{"compound": "Pt9MnSb2", "space_group": "P4/mmm", "method": "DFT-r2SCAN", "resistivity–mean free path product along the worst axis [×10⁻¹⁶ Ω m²]": 44.3, "transport spin polarisation [%]": -6}
{"compound": "Cu3RhSr", "space_group": "Cmcm", "method": "DFT-r2SCAN", "resistivity–mean free path product along the worst axis [×10⁻¹⁶ Ω m²]": 26.5}
{"compound": "Pd15Mg4Ca", "space_group": "P4/mmm", "method": "DFT-r2SCAN", "resistivity–mean free path product along the worst axis [×10⁻¹⁶ Ω m²]": 13.3}
{"compound": "Mg6IrBi2", "space_group": "P-62m", "method": "DFT-r2SCAN", "resistivity–mean free path product along the worst axis [×10⁻¹⁶ Ω m²]": 18.9}